Simulation summary

W on a Ni site at the Σ5 (310)[001] symmetric tilt grain boundary of CaF2-type NiSi2, substituting for Ni 2.3 Å from the boundary plane, one solute atom per 0.92 nm² by r²SCAN (remark: not checked against measurements) → solute segregation energy, referenced to a substitutional site in bulk NiSi2 (negative values favour segregation) 0.38 eV
Al_Ni at the NiSi2(111) (Si-terminated)/TiN(111) (Ti-terminated) coincidence interface, one solute atom per 0.88 nm², matched at 7:12 surface cells, rotated by 10.9°, TiN strained by -2.8% and -2.8% by PBEsol (remark: not checked against measurements; an idealized interface, with no sites tried inside the TiN) → lowest segregation energy, referenced to a substitutional site in bulk NiSi2 (negative values favour segregation) -1.15 eV